First-principles data

crystal & system & functional & remark & C_Q(¹⁷O) [MHz] \\
\hline
non-crystalline InGaZnO$_4$ formed by cooling at 3 kelvin per picosecond & O atom (bonded to 3 Ga; 2.78 Å from the defect) at interstitial H (charge -1; as a hydroxyl; nearest metals Ga at 2.4 Å, Ga at 2.5 Å, Zn at 2.5 Å, Ga at 2.6 Å and In at 2.7 Å) & LAK on r²SCAN geometries & such values missed their lab check; a learned potential made the glass; metals trap two of the electrons, and in HSE06 such forms are almost never as stable as charge +1; includes a lasting rearrangement of the glass & 5.97 \\